DFT results

monoclinic Br₆CrMn₂ [C2/m] was studied in HSE, where its largest spin moment on one atom equals 4.546 μB.